Relaxed structures from a DFT study of these cases:
- bulk wurtzite AlN; stress-free
- bulk rock-salt TiN; stress-free
- a shorted capacitor of wurtzite AlN (0001) between Ti-ended TiN(111) electrodes; 8 cation planes thick, rock-salt TiN strained to fit the film, abrupt single-domain model

They can include metastable forms, forms that only their symmetry keeps from distorting, and reference structures, such as a clean host or a free molecule. Many lattices were held, and may come from another functional. Learned potentials proposed many of the starting structures, and made any amorphous part.

A periodic stack of film and electrode (24 Al, 34 N and 12 Ti atoms), relaxed in r2SCAN+rVV10 with its third lattice vector free:
70
Lattice="0 5.3705 0 -4.651 2.6853 0 -0.0012 -1.7718 29.8238" pbc="T T T"
N -0.003 0.01 1.865
N -1.554 2.695 1.863
N -3.104 5.38 1.865
Al -1.554 0.905 2.465
Al -3.103 3.59 2.465
Al -0.004 3.59 2.465
N -1.554 0.904 4.354
N -3.104 3.589 4.354
N -0.004 3.589 4.354
Al -0.003 0.009 4.956
Al -1.554 2.694 4.957
Al -3.105 5.379 4.957
N -0.003 0.009 6.845
N -1.554 2.695 6.845
N -3.105 5.38 6.845
Al -1.554 0.905 7.446
Al -3.104 3.59 7.448
Al -0.004 3.59 7.447
N -1.554 0.904 9.332
N -3.104 3.589 9.336
N -0.004 3.589 9.336
Al -0.005 0.01 9.935
Al -1.554 2.692 9.936
Al -3.103 5.38 9.936
N -0.006 0.009 11.822
N -1.554 2.689 11.823
N -3.101 5.379 11.823
Al -1.553 0.901 12.433
Al -3.104 3.587 12.419
Al -0.003 3.588 12.418
N -1.553 0.9 14.329
N -3.104 3.586 14.301
N -0.003 3.586 14.3
Al -4.64 2.682 14.911
Al -1.553 2.706 14.91
Al -3.118 5.368 14.911
N -4.636 2.68 16.798
N -1.553 2.71 16.796
N -3.121 5.366 16.798
Al -1.553 0.901 17.307
Al -3.102 3.585 17.47
Al -0.004 3.585 17.472
N -1.553 0.907 19.148
Ti -2.996 1.748 20.223
Ti -0.108 1.748 20.223
Ti -1.552 4.612 20.221
N -4.639 2.695 21.327
N -1.552 2.716 21.325
N -3.116 5.38 21.327
Ti -1.552 0.911 22.549
Ti -3.101 3.59 22.51
Ti -0.004 3.59 22.51
N -3.109 1.812 23.729
N -4.647 4.497 23.729
N -1.552 4.481 23.725
Ti -0.01 0.024 24.918
Ti -1.552 2.699 24.928
Ti -3.095 5.395 24.917
N -1.553 0.918 26.133
N -3.105 3.605 26.149
N -0.001 3.605 26.149
Ti -3.098 1.813 27.176
Ti -0.007 1.813 27.176
Ti -1.553 4.509 27.176
N -3.106 1.817 29.205
N -0.002 1.817 29.205
N -1.554 4.501 29.206
Al -0.004 -1.763 29.799
Al -1.554 0.922 29.794
Al -3.104 3.607 29.799

A periodic stack of film and electrode (24 Al, 34 N and 12 Ti atoms), relaxed in r2SCAN+rVV10 with its third lattice vector free:
70
Lattice="0 5.3705 0 -4.651 2.6853 0 -0.0002 -1.7847 29.4135" pbc="T T T"
Al 0 0.005 0.023
Al -1.549 2.69 0.022
N -3.1 5.376 1.803
N -4.65 2.691 1.911
N -1.549 2.691 1.91
Al -1.566 0.891 2.467
Al -3.099 3.604 2.466
Al -4.634 6.262 2.467
N -1.557 0.894 4.367
N -3.1 3.593 4.367
N -4.642 6.265 4.367
Al -4.65 2.689 4.94
Al -1.55 2.689 4.94
Al -3.099 5.374 4.963
N -4.65 2.688 6.844
N -1.549 2.689 6.844
N -3.1 5.374 6.858
Al -1.547 0.9 7.43
Al -3.099 3.581 7.43
Al -0.001 3.585 7.43
N -1.548 0.9 9.33
N -3.1 3.584 9.33
N 0 3.585 9.33
Al -4.65 2.69 9.911
Al -1.55 2.69 9.911
Al -3.099 5.375 9.908
N -4.649 2.689 11.812
N -1.549 2.688 11.812
N -3.099 5.374 11.81
Al -1.549 0.898 12.392
Al -3.099 3.584 12.392
Al -4.649 6.268 12.392
N -1.55 0.896 14.294
N -3.1 3.582 14.293
N -4.65 6.267 14.293
Al -4.65 2.687 14.874
Al -1.549 2.687 14.873
Al -3.1 5.372 14.875
N -4.65 2.689 16.785
N -1.549 2.689 16.784
N -3.099 5.374 16.787
Al -3.099 1.793 17.405
Al 0 1.793 17.404
Al -1.549 4.478 17.405
Ti 0 -0.002 19.676
Ti -1.549 2.683 19.677
Ti -3.1 5.37 19.674
N -1.551 0.895 20.783
N -3.1 3.582 20.776
N -4.649 6.266 20.783
Ti -3.1 1.799 21.936
Ti -4.644 4.477 21.95
Ti -1.556 4.477 21.95
N -4.649 2.686 23.171
N -1.551 2.686 23.171
N -3.1 5.376 23.174
Ti -1.558 0.909 24.381
Ti -3.1 3.588 24.386
Ti -4.642 6.279 24.381
N -3.1 1.754 25.497
N -0.037 1.818 25.49
N -1.512 4.504 25.489
Ti -0.003 0.002 26.8
Ti -1.546 2.688 26.8
Ti -3.1 5.392 26.804
N -3.1 3.593 27.239
N -0.095 -0.045 28.825
N -3.1 0.122 28.827
N -1.454 2.64 28.825
Al -3.1 3.591 29.227
